First-principles data

Formula, Space group, System, Method, Remark, Result
orthorhombic zinc silicon nitride, "Pna21, No. 33", +0.5% (001) biaxial strain, r2SCAN, without LO-TO splitting, top zone-centre optical mode 942 cm^-1
CaRhSiN, P4/nmm, -, LDA, -, D(E) averaged from about 0.2 eV below to about 0.2 eV above EF 0.162 states/eV per atom
La4N3, Pm-3m, -, r2SCAN, -, enthalpy of formation -1.29 eV atom⁻¹
Sc2AgGa3, "Pmm2, No. 25", -, PBEsol, -, calculated band-gap energy 0.00 eV
B4PSb3, "R3m, No. 160", -, r2SCAN, -, lowest zone-center optical phonon frequency (negative if imaginary) 80.13 cm^-1
Pb3SnSeTe3, "P4/mmm, No. 123", -, PET-OMat-S (machine-learned potential), -, enthalpy of formation -0.41 eV atom⁻¹
PtCd3, P4/mmm, -, PBEsol, doubtful: two programs disagree under PBEsol, aggregate shear-wave velocity VS 1.274 km s⁻¹; Debye temperature ΘD from the average sound velocity 161.9 K
CsKRb3F5, Cm, -, r2SCAN, -, ω_max(Γ) of the simulation cell 240.0 cm^-1; excess enthalpy over a mechanical mixture of C2/m CsRb4F5 and C2/m CsK4F5 2.379 meV per atom
SrIrAl4Si2, "P4/mmm, No. 123", -, r2SCAN-L, -, enthalpy of formation -0.58 eV atom⁻¹
ordered NbGe0.75Sn0.25, "Pm, No. 6", -, r2SCAN, -, atomic volume 19.4 Å³ per atom
K2AcLaTe4, "P2/m, No. 10", -, r2SCAN+D3(BJ), -, calculated Eg^dir 2.069 eV
MgZn5S4Se2, "P3m1, No. 156", +2% (0001) biaxial strain, optPBE-vdW, -, calculated Eg^dir 1.415 eV
Pd8Ag, "I4/mmm, No. 139", -, r2SCAN, -, D(E) averaged from about 0.4 eV below to about 0.4 eV above EF 1.542 states/eV per atom; ω_max(Γ) of the simulation cell 189.1 cm^-1
NbCu2, Immm, on the lattice of NbNi2, PBEsol, without LO-TO splitting, top zone-centre optical mode 279 cm^-1
NiSc2S4, C2/m, -, HSE12, not the ground state, max. atomic spin moment ms 1.616 μB
LaCuN, "P42/mmc, No. 131", -, MACE-MPA-0 (machine-learned potential), -, Hill shear modulus 38.23 GPa; Young's modulus (Voigt–Reuss–Hill average) 100.0 GPa; elastic modulus C11 177.4 GPa; elastic modulus C12 54.37 GPa; elastic modulus C13 55.29 GPa; elastic modulus C33 113.6 GPa